Computed values

La₄SbSe₂S [Imma, orthorhombic] was studied in PET-OMat-S (machine-learned potential), where its shear modulus (Hill average) equals 30.09 GPa, its Young's modulus (Hill average) equals 78.08 GPa, its Poisson's ratio (Hill average) equals 0.297, its longitudinal speed of sound in a polycrystal equals 4.128 km/s, its transverse speed of sound in a polycrystal equals 2.217 km/s and its elastic Debye temperature equals 238.8 K. TiIr₂Ga [I4/mmm, tetragonal] was studied in PET-OMat-S (machine-learned potential), where its shear modulus (Hill average) equals 87.13 GPa, its Young's modulus (Hill average) equals 231.6 GPa, its elastic constant C11 equals 307.7 GPa, its elastic constant C12 equals 185.7 GPa, its elastic constant C13 equals 188.9 GPa and its elastic constant C33 equals 289.6 GPa. Within MACE-MPA-0 (machine-learned potential), MgMo2Ni2Rh [I4mm] is found to have a shear modulus (Hill average) of 73.54 GPa, a Young's modulus (Hill average) of 189.5 GPa, a highest zone-centre vibration of the computed cell of 357.3 cm⁻¹, an energy of mixing from MgMo2Rh3 and MgMo2Ni3 in the P4/mmm structure of 4.291 meV/atom, a Poisson's ratio (Hill average) of 0.288 and a longitudinal speed of sound in a polycrystal of 5.333 km/s. Ca₃NiCu [P2₁/m, monoclinic] was studied in PET-OMat-S (machine-learned potential), where its shear modulus (Hill average) equals 15.44 GPa, its Young's modulus (Hill average) equals 40.20 GPa, its highest zone-centre vibration of the computed cell equals 214.2 cm⁻¹, its Poisson's ratio (Hill average) equals 0.302, its longitudinal speed of sound in a polycrystal equals 4.139 km/s and its transverse speed of sound in a polycrystal equals 2.205 km/s. Within SevenNet-0+D3(BJ) (machine-learned potential), SrCaO₄ [C2/m, monoclinic] is found to have a shear modulus (Hill average) of 31.40 GPa, a Young's modulus (Hill average) of 83.69 GPa, a Poisson's ratio (Hill average) of 0.333, a longitudinal speed of sound in a polycrystal of 5.736 km/s, a transverse speed of sound in a polycrystal of 2.872 km/s and an elastic Debye temperature of 398.6 K. LaNi₂In [P6₃/mmc, hexagonal] was studied in PET-OMat-S (machine-learned potential), where its shear modulus (Hill average) equals 27.26 GPa, its Young's modulus (Hill average) equals 72.26 GPa, its elastic constant C11 equals 130.5 GPa, its elastic constant C12 equals 78.42 GPa, its elastic constant C13 equals 39.90 GPa and its elastic constant C33 equals 80.65 GPa. Within PET-OMat-S (machine-learned potential), BaCoGa₆ [P4/mmm, tetragonal] is found to have a shear modulus (Hill average) of 31.48 GPa, a Young's modulus (Hill average) of 80.44 GPa, an elastic constant C11 of 103.8 GPa, an elastic constant C12 of 31.54 GPa, an elastic constant C13 of 43.35 GPa and an elastic constant C33 of 99.24 GPa. Pd₂AgZn₆ [P6̄2m, hexagonal] was studied in SevenNet-0 (machine-learned potential), where its shear modulus (Hill average) equals 7.49 GPa, its Young's modulus (Hill average) equals 21.86 GPa, its elastic constant C11 equals 111.8 GPa, its elastic constant C12 equals 103.3 GPa, its elastic constant C13 equals 69.41 GPa and its elastic constant C33 equals 115.8 GPa. Within SevenNet-l3i5 (machine-learned potential), HfSn₂SiO₈ [Immm, orthorhombic] is found to have a shear modulus (Hill average) of 88.87 GPa, a Young's modulus (Hill average) of 231.0 GPa, a highest zone-centre vibration of the computed cell of 813.4 cm⁻¹, an energy of mixing from Sn3SiO8 and Hf3SiO8 in the Immm structure of 15.76 meV/atom, a Poisson's ratio (Hill average) of 0.299 and a longitudinal speed of sound in a polycrystal of 6.716 km/s. HfScNbB₆ [P6̄m2, hexagonal] was studied in PET-MAD-S 1.6 (machine-learned potential), where its shear modulus (Hill average) equals 195.1 GPa, its Young's modulus (Hill average) equals 438.3 GPa, its highest zone-centre vibration of the computed cell equals 737.8 cm⁻¹, its energy of mixing from Sc2NbB6 and Hf2NbB6 in the P6/mmm structure equals -10.09 meV/atom, its Poisson's ratio (Hill average) equals 0.123 and its longitudinal speed of sound in a polycrystal equals 7.893 km/s. La₄Y₄Sn₃GeO₂ [Amm2, orthorhombic] was studied in SevenNet-0 (machine-learned potential), where its shear modulus (Hill average) equals 17.56 GPa, its Young's modulus (Hill average) equals 48.27 GPa, its highest zone-centre vibration of the computed cell equals 254.5 cm⁻¹, its energy of mixing from La2Y2Sn2O and La2Y2Ge2O in the I4/mmm structure equals -8.043 meV/atom, its Poisson's ratio (Hill average) equals 0.375 and its longitudinal speed of sound in a polycrystal equals 3.796 km/s. Within MACE-MPA-0 (machine-learned potential), Sc5GaN6 [C2/m] is found to have a shear modulus (Hill average) of 133.8 GPa, a Young's modulus (Hill average) of 327.4 GPa, a Poisson's ratio (Hill average) of 0.224, a longitudinal speed of sound in a polycrystal of 8.953 km/s, a transverse speed of sound in a polycrystal of 5.341 km/s and an elastic Debye temperature of 787.4 K. B19 TiAu [Pmma, orthorhombic] was studied in MACE-MPA-0 (machine-learned potential), where its shear modulus (Hill average) equals 37.40 GPa, its Young's modulus (Hill average) equals 102.7 GPa, its Poisson's ratio (Hill average) equals 0.373, its longitudinal speed of sound in a polycrystal equals 3.931 km/s, its transverse speed of sound in a polycrystal equals 1.769 km/s and its elastic Debye temperature equals 231.0 K. Mg₄HfZr₃Rh₄Ga₄ [P4̄3m, cubic] was studied in PET-OMat-S (machine-learned potential), where its shear modulus (Hill average) equals 42.16 GPa, its Young's modulus (Hill average) equals 112.6 GPa, its highest zone-centre vibration of the computed cell equals 278.0 cm⁻¹, its energy of mixing from MgHfRhGa and MgZrRhGa in the F-43m structure equals -0.902 meV/atom, its Poisson's ratio (Hill average) equals 0.336 and its longitudinal speed of sound in a polycrystal equals 4.779 km/s. RuRh₂Co₂Al₅ [Cm, monoclinic] was studied in PET-OMat-S (machine-learned potential), where its shear modulus (Hill average) equals 110.5 GPa, its Young's modulus (Hill average) equals 276.8 GPa, its Poisson's ratio (Hill average) equals 0.252, its longitudinal speed of sound in a polycrystal equals 6.771 km/s, its transverse speed of sound in a polycrystal equals 3.897 km/s and its elastic Debye temperature equals 551.2 K. Within PET-MAD-S 1.6 (machine-learned potential), Rb2Na2MgCd3Bi4 [Fmm2] is found to have a shear modulus (Hill average) of 10.67 GPa, a Young's modulus (Hill average) of 27.04 GPa, a highest zone-centre vibration of the computed cell of 222.2 cm⁻¹, an energy of mixing from RbNaMg2Bi2 and RbNaCd2Bi2 in the P4mm structure of -3.845 meV/atom, a Poisson's ratio (Hill average) of 0.267 and a longitudinal speed of sound in a polycrystal of 2.408 km/s. ScPdGa [P6̄2m, hexagonal] was studied in PET-OMat-S (machine-learned potential), where its shear modulus (Hill average) equals 43.08 GPa, its Young's modulus (Hill average) equals 113.5 GPa, its elastic constant C11 equals 171.8 GPa, its elastic constant C12 equals 84.10 GPa, its elastic constant C13 equals 81.75 GPa and its elastic constant C33 equals 116.0 GPa. MgCdSeTe [R3m, rhombohedral] was studied in r²SCAN, where its shear modulus (Hill average) equals 15.41 GPa, its Young's modulus (Hill average) equals 41.35 GPa, its elastic constant C11 equals 69.89 GPa, its elastic constant C12 equals 33.69 GPa, its elastic constant C13 equals 28.44 GPa and its elastic constant C33 equals 71.57 GPa. Within MACE-MPA-0 (machine-learned potential), Mo₂WAl [P4/mmm, tetragonal] is found to have a shear modulus (Hill average) of 74.98 GPa, a Young's modulus (Hill average) of 201.7 GPa, an elastic constant C11 of 340.3 GPa, an elastic constant C12 of 189.9 GPa, an elastic constant C13 of 167.3 GPa and an elastic constant C33 of 253.5 GPa. Ca₂Co₄Ge₃P [P4mm, tetragonal] was studied in MACE-MPA-0 (machine-learned potential), where its shear modulus (Hill average) equals 58.24 GPa, its Young's modulus (Hill average) equals 147.2 GPa, its elastic constant C11 equals 175.3 GPa, its elastic constant C12 equals 56.06 GPa, its elastic constant C13 equals 78.27 GPa and its elastic constant C33 equals 157.0 GPa. Within PET-OMat-S (machine-learned potential), Nb8Ta3AlMo4 [Pm-3m] is found to have a shear modulus (Hill average) of 35.82 GPa, a Young's modulus (Hill average) of 101.0 GPa, a highest zone-centre vibration of the computed cell of 295.2 cm⁻¹, an energy of mixing from Nb2AlMo and Nb2TaMo in the Fm-3m structure of -22.65 meV/atom, a Poisson's ratio (Hill average) of 0.410 and a longitudinal speed of sound in a polycrystal of 4.824 km/s. In₄PAsBiSb [Pm, monoclinic] was studied in PBEsol, where its shear modulus (Hill average) equals 20.04 GPa, its Young's modulus (Hill average) equals 52.73 GPa, its highest zone-centre vibration of the computed cell equals 272.6 cm⁻¹, its energy of mixing from In4PAsSb2 and In4PAsBi2 in the Amm2 structure equals 1.780 meV/atom, its Poisson's ratio (Hill average) equals 0.316 and its longitudinal speed of sound in a polycrystal equals 3.537 km/s. Within MACE-MPA-0 (machine-learned potential), CrMn₂Si [P4/mmm, tetragonal] is found to have a shear modulus (Hill average) of 99.91 GPa, a Young's modulus (Hill average) of 250.7 GPa, an elastic constant C11 of 235.0 GPa, an elastic constant C12 of 130.8 GPa, an elastic constant C13 of 115.8 GPa and an elastic constant C33 of 357.7 GPa. Na₃LiH₄Se₄ [P2, monoclinic] was studied in PET-OMAD-S (machine-learned potential), where its shear modulus (Hill average) equals 2.80 GPa, its Young's modulus (Hill average) equals 7.82 GPa, its highest zone-centre vibration of the computed cell equals 2260 cm⁻¹, its Poisson's ratio (Hill average) equals 0.398, its longitudinal speed of sound in a polycrystal equals 2.606 km/s and its transverse speed of sound in a polycrystal equals 1.073 km/s. Within SevenNet-l3i5 (machine-learned potential), FePd₃Ni₂ [P2/m, monoclinic] is found to have a shear modulus (Hill average) of 60.29 GPa, a Young's modulus (Hill average) of 161.7 GPa, a Poisson's ratio (Hill average) of 0.341, a longitudinal speed of sound in a polycrystal of 4.953 km/s, a transverse speed of sound in a polycrystal of 2.433 km/s and an elastic Debye temperature of 342.6 K. Within EAM (force field), Ni₂PtAgCu₄ [Pmm2, orthorhombic] is found to have a shear modulus (Hill average) of 35.95 GPa, a Young's modulus (Hill average) of 97.19 GPa, a highest zone-centre vibration of the computed cell of 271.9 cm⁻¹, an energy of mixing from Ni3AgCu4 and Pt3AgCu4 in the Pmm2 structure of -12.06 meV/atom, a Poisson's ratio (Hill average) of 0.352 and a longitudinal speed of sound in a polycrystal of 3.751 km/s. Within PET-OMat-S (machine-learned potential), galena (PbS) [Fm-3m] is found to have a shear modulus (Hill average) of 26.33 GPa, a Young's modulus (Hill average) of 67.00 GPa, an elastic constant C11 of 82.45 GPa, an elastic constant C12 of 25.91 GPa, an elastic constant C13 of 38.59 GPa and an elastic constant C33 of 69.87 GPa. Experimentally, PbS (Fm-3m) has a shear modulus of 32.6 GPa (galena), a Young's modulus of 70.2 GPa (rock salt, ultrasonic sound velocity), a C11 of 126 GPa (cubic, single crystal, 298 K) and a C12 of 29.8 GPa (300 K). HfZr₇Au₈In₄ [Amm2, orthorhombic] was studied in MACE-MPA-0 (machine-learned potential), where its shear modulus (Hill average) equals 40.39 GPa, its Young's modulus (Hill average) equals 109.1 GPa, its highest zone-centre vibration of the computed cell equals 188.7 cm⁻¹, its energy of mixing from Hf2Au2In and Zr2Au2In in the P42/mnm structure equals -0.589 meV/atom, its Poisson's ratio (Hill average) equals 0.350 and its longitudinal speed of sound in a polycrystal equals 3.921 km/s. CaCu3Si4O12 [Im-3] was studied in HSE06, where its shear modulus (Hill average) equals 188.4 GPa, its Young's modulus (Hill average) equals 461.2 GPa, its elastic constant C11 equals 507.8 GPa, its elastic constant C12 equals 163.9 GPa, its elastic constant C44 equals 200.2 GPa and its largest spin moment on one atom equals 0.758 μB. Within PET-OMat-S (machine-learned potential), Zr4InSiC2 [P-6m2] is found to have a shear modulus (Hill average) of 76.47 GPa, a Young's modulus (Hill average) of 190.1 GPa, an elastic constant C11 of 222.9 GPa, an elastic constant C12 of 76.26 GPa, an elastic constant C13 of 68.65 GPa and an elastic constant C33 of 235.4 GPa. MgCu₂SiSe₃Te [Cm, monoclinic] was studied in PET-OMat-S (machine-learned potential), where its shear modulus (Hill average) equals 22.82 GPa, its Young's modulus (Hill average) equals 60.22 GPa, its Poisson's ratio (Hill average) equals 0.320, its longitudinal speed of sound in a polycrystal equals 4.264 km/s, its transverse speed of sound in a polycrystal equals 2.195 km/s and its elastic Debye temperature equals 254.2 K. Within vdW-DF2, La3Au3As2PH3 [R3] is found to have a shear modulus (Hill average) of 29.44 GPa, a Young's modulus (Hill average) of 75.25 GPa, a highest zone-centre vibration of the computed cell of 1238 cm⁻¹, a Poisson's ratio (Hill average) of 0.278, a longitudinal speed of sound in a polycrystal of 3.482 km/s and a transverse speed of sound in a polycrystal of 1.931 km/s.